Task: estimate the hybrid DFT (HSE06) result for the Pd-Au-In compound PdAu<sub>5</sub>In<sub>2</sub> [Pbam].
Answer: DOS within ~0.4 eV of E<sub>F</sub> 0.289 states/eV per atom

Task: estimate the DFT-PBEsol result for the silver bismuth fluoride AgBi<sub>2</sub>F<sub>8</sub> [C2/m].
Answer: DOS within ~0.4 eV of E<sub>F</sub> 0.330 states/eV per atom, G<sub>H</sub> 24.25 GPa, E<sub>VRH</sub> 62.73 GPa, ν<sub>H</sub> 0.294, polycrystalline longitudinal sound velocity 3.325 km/s and transverse elastic wave velocity in the polycrystal 1.797 km/s

Q: What does TASK give for gallium at the cobalt position (Ga<sub>Co</sub>) (site 2 of 2) in Co-Ni compound Co<sub>3</sub>Ni [I4/mmm] (substitution level 1/24)?
A: The DOS within ~0.4 eV of E<sub>F</sub> is 0.818 states/eV per atom, the near-E<sub>F</sub> spin polarization is -70.70 %, the net spin magnetization integrated over the cell is 48.03 μB and the largest local spin magnetic moment μ<sub>spin</sub> is 1.969 μB.

Task: estimate the DFT (LDA) result for a neutral bismuth monovacancy (V<sub>Bi</sub>) (site 2 of 2) in Bi<sub>4</sub>SbY<sub>5</sub> [Immm] (supercell size: 30 atoms).
Answer: DOS within ~0.4 eV of E<sub>F</sub> 0.270 states/eV per atom